Computed values

We ran HSE06 hybrid DFT on BeAg2I4 [I-42m] and found that its computed widest gap near the Fermi level is 3.593 eV and its computed gap between filled and empty levels is 3.593 eV.
When Hf_Y in a sheet of Y2CI2 (1 in 14) is calculated with HSE06 hybrid DFT (remark: doubtful: it includes the strain energy of another functional's geometry), the substitution energy is 0.51 eV.
We ran DFT (PBEsol) on Cd2Zn3S4Se [Imm2] and found that its transverse speed of sound in a polycrystal is 2.288 km/s and its elastic Debye temperature is 273.3 K.
When Va_P[0] (site 5 of 7) in In4Al3P7 [R3m] (42-atom cell) is calculated with r2SCAN meta-GGA (remark: doubtful: the moment doesn't fit the electron count, so bands are partly filled on this k-mesh), the net spin moment of the cell is 0.625 μB and the largest spin moment on one atom is 0.041 μB.
When the (110) surface of GeTe [P4/m] (13.8 Å film) is calculated with r2SCAN meta-GGA, the work function is 4.49 eV. When GeTe (R3m) is measured, the work function is 4.8 eV (2e+20 carriers per cm³, p-type, from Al-Al2O3-GeTe junction, tunnelling).
When Pb_Tl in Tl2TcF6 [P-3m1] (1 in 6) is calculated with DFT-LDA (remark: doubtful: the average over energy may be far from the value at the Fermi level itself, and can even change the other way), the density of states within about 0.4 eV of the Fermi level is 0.911 states/eV per atom.
When Na2ZnSnS4 [I-42m] is calculated with DFT-LDA, the elastic constant C33 is 76.17 GPa, the elastic constant C44 is 1.81 GPa, the highest zone-centre vibration of the computed cell is 346.1 cm⁻¹ and the Poisson's ratio (Hill average) is 0.422.
When a (100)-oriented surface of SrLaGaO4 [I4mm] (9.6 Å film) is calculated with GAM (remark: doubtful: it includes the strain energy of another functional's geometry), the surface energy is 0.86 J/m².
We ran optB86b-vdW on a (0001)-oriented surface of D019 MoIr3 (8.7 Å film) and found that its work function is 5.53 eV.
We ran PET-OMat-S (machine-learned potential) on Si substituting for Bi in Ag4BiSb [F-43m] (1 in 4) and found that its substitution energy is 0.97 eV.
We ran AM05 on the (001) surface of PtCuZn3 [C2/c] (6.5 Å film) (remark: doubtful: it includes the strain energy of another functional's geometry) and found that its surface energy is 1.54 J/m².
When a (110)-oriented surface of Fe7Ga3 [C2/m] (10.5 Å film) is calculated with HSE06 hybrid DFT (remark: doubtful), the spin polarisation near the Fermi level is -8.07 %.